Calculations on Lu incorporated on the Hf sublattice (Lu_Hf) in hafnium(IV) oxide (Pca2_1) (charge +1, spin 1, about C1 symmetry, nucleus: O with 2 Hf at 2.12 to 2.16 Å, 1 Lu at 2.35 Å and 1 O at 2.36 Å, with the most spin) with DD-PBE0 on HSE06 geometries (remark: a lower, rearranged state exists; the electron may be partly the host's own) yield an isotropic ¹⁷O hyperfine constant A_iso of -23.1 MHz, an anisotropic ¹⁷O hyperfine coupling constant b (A∥ = a + 2b) of -48.2 MHz, an electric quadrupole interaction constant eQV_zz/h of O-17 of -10.4 MHz and a site spin magnetisation (Voronoi-cell integration) of 0.618 electrons.

With PBEsol on HSE06 geometries, we obtain for C on O's site next to Y on Al's site in alpha-Al2O3 (R-3c) (charge +1, spin 1/2, about C1 symmetry, nucleus: O with 4 Al at 1.84 to 1.99 Å, 2.49 Å from the atom with the most spin) (remark: a lower, rearranged state exists) an isotropic ¹⁷O hyperfine constant A_iso of -18.0 MHz, an anisotropic ¹⁷O hyperfine coupling constant b (A∥ = a + 2b) of -11.5 MHz, an electric quadrupole interaction constant eQV_zz/h of O-17 of 2.17 MHz and a site spin magnetisation (Voronoi-cell integration) of 0.070 electrons.

Calculations on Fe incorporated on the Zr sublattice (Fe_Zr) in m-zirconium(IV) oxide (charge -2, spin 2, about C1 symmetry, nucleus: O with 2 Zr at 1.99 to 2.07 Å and 1 Fe at 2.11 Å, 2.11 Å from the atom with the most spin) with HSE yield an isotropic ¹⁷O hyperfine constant A_iso of -9.61 MHz, an anisotropic ¹⁷O hyperfine coupling constant b (A∥ = a + 2b) of -1.42 MHz, an electric quadrupole interaction constant eQV_zz/h of O-17 of -1.01 MHz, a η_Q of 0.28, a site spin magnetisation (Voronoi-cell integration) of 0.035 electrons and a s-projected spin magnetization within the atom's PAW sphere of 0.004 electrons.

Calculations on a defect pair of Sc incorporated on the Hf sublattice and an O vacancy (Sc_Hf–V_O) in hafnium zirconate (Pc) (polar orthorhombic phase, Hf and Zr in alternate (001) planes, charge 0, spin 1/2, on the O site with 2 Hf and 1 Zr at a mean 2.11 Å, about C1 symmetry, nucleus: O with 2 Hf at 2.09 to 2.34 Å and 2 Zr at 2.18 to 2.22 Å, 2.22 Å from the atom with the most spin) with DD-PBE0 on HSE06 geometries yield an isotropic ¹⁷O hyperfine constant A_iso of -11.7 MHz, an anisotropic ¹⁷O hyperfine coupling constant b (A∥ = a + 2b) of -3.97 MHz and a site spin magnetisation (Voronoi-cell integration) of 0.066 electrons.

Calculations on Bi incorporated on the Y sublattice (Bi_Y) in cubic yttrium sesquioxide (charge -1, spin 1/2, on the Y site with 6 O at a mean 2.28 Å, about C3 symmetry, nucleus: O with 4 Y at 2.25 to 2.31 Å, 3.96 Å from the atom with the most spin, mean of 3 alike) with PBEsol on HSE06 geometries (remark: this charge is never the stable one) yield an isotropic ¹⁷O hyperfine constant A_iso of -8.36 MHz, an anisotropic ¹⁷O hyperfine coupling constant b (A∥ = a + 2b) of -1.97 MHz, an electric quadrupole interaction constant eQV_zz/h of O-17 of -0.76 MHz and a site spin magnetisation (Voronoi-cell integration) of 0.034 electrons.

With r2SCAN on HSE06 geometries, we obtain for a defect pair of Sn incorporated on the Ga sublattice and a Ga vacancy (Sn_Ga–V_Ga) in monoclinic gallium sesquioxide (charge 0, spin 1, on the Ga site with 4 O at a mean 1.84 Å and the Ga site with 4 O at a mean 1.84 Å, about C2h symmetry, nucleus: O with 4 Ga at 1.88 to 2.10 Å, 2.77 Å from the atom with the most spin, mean of 4 alike) (remark: in a test radical the isotropic part was over 25% off the all-electron value) an isotropic ¹⁷O hyperfine constant A_iso of -2.33 MHz and an anisotropic ¹⁷O hyperfine coupling constant b (A∥ = a + 2b) of -2.79 MHz.

With DD-PBE0 on HSE06 geometries, we obtain for a defect pair of a Si antisite on the Hf site and a Si antisite on the Hf site (Si_Hf–Si_Hf) in zircon-type hafnium(IV) silicate (charge -1, spin 1/2, about C1 symmetry, nucleus: O with 2 Si at 1.64 to 2.07 Å and 1 Hf at 2.18 Å, 2.07 Å from the atom with the most spin) (remark: this charge is never the stable one) an isotropic ¹⁷O hyperfine constant A_iso of -53.6 MHz, an anisotropic ¹⁷O hyperfine coupling constant b (A∥ = a + 2b) of -10.7 MHz, an electric quadrupole interaction constant eQV_zz/h of O-17 of 3.97 MHz and a site spin magnetisation (Voronoi-cell integration) of 0.070 electrons.

Calculations on Co incorporated on the Ti sublattice (Co_Ti) in tetragonal strontium titanium trioxide (charge +1, spin 1, about C1 symmetry, nucleus: O with 1 Co at 1.76 Å, 1 Ti at 2.25 Å and 4 Sr at 2.68 to 2.81 Å, 1.76 Å from the atom with the most spin) with DD-PBE0 on HSE06 geometries (remark: a lower, rearranged state exists; some of the distortion may be the host's own) yield an isotropic ¹⁷O hyperfine constant A_iso of -11.4 MHz, an anisotropic ¹⁷O hyperfine coupling constant b (A∥ = a + 2b) of 14.3 MHz, an electric quadrupole interaction constant eQV_zz/h of O-17 of -4.89 MHz and a site spin magnetisation (Voronoi-cell integration) of 0.298 electrons.